[transition-state theory on optB88-vdW//r²SCAN+rVV10 (no better than guessing on published processes)] pair of bare Pt(111) and, as its reference, amorphous SiO2 with 4.1 OH/nm², initial uptake of MoOF4 with no inhibitor, precursor partial pressure 10 Pa (remark: r2SCAN+rVV10 missed its lab check on sticking probabilities; first steps on ideal surfaces, not a film's selectivity; one patch of a glass that a learned potential made; the limits are for a further step that takes 1 s or no time; the slab has a lower form; this approach missed its lab check on selectivity): lower limit of log10 of the uptake-rate ratio Pt(111)/SiO2 at 250 °C = -19.3, lower limit of log10 of the uptake-rate ratio Pt(111)/SiO2 at 400 °C = -17.8, lower limit of log10 of the uptake-rate ratio Pt(111)/SiO2 at 550 °C = -16.6, upper end of the range of log10(rate on Pt(111) / rate on SiO2) for uptake at 250 °C = -8.6, upper end of the range of log10(rate on Pt(111) / rate on SiO2) for uptake at 400 °C = -6.8, upper end of the range of log10(rate on Pt(111) / rate on SiO2) for uptake at 550 °C = -5.4